Simulation summary

Calculations on a (100)-oriented surface of Ni$_5$Zn$_2$As (I4/mmm) (7.2 Å film) with r²SCAN+rVV10 (remark: doubtful) yield a density of states within about 0.2 eV of the Fermi energy of 0.823 states/eV per atom.